Calculations on Au3BiTe4 (space group I4/mmm, No. 139) (with the lattice vectors of In3BiTe4) with GGA-PBEsol (remark: doubtful) yield an average DOS within approximately ±0.2 eV of the Fermi level of 0.668 states/eV per atom. With WC, we obtain for Pd3Rh2 (space group R-3m, No. 166) (uniaxial strain ∥ [1-100]: +0.8%) an average DOS within approximately ±0.2 eV of the Fermi level of 1.703 states/eV per atom. With MS-PBEl, we obtain for GaNi2Pt (space group I-4m2, No. 119) an average DOS within approximately ±0.2 eV of the Fermi level of 1.306 states/eV per atom and an avg. Fermi velocity v_F of 2.178 10⁵ m/s. With DFT-LDA, we obtain for Fe6NSc2 (space group P4/mmm, No. 123) (with the lattice vectors of Fe6Ga2N) an average DOS within approximately ±0.2 eV of the Fermi level of 1.044 states/eV per atom, a DOS spin polarization near E_F of -28.61 % and a maximum local spin moment of 1.787 μB.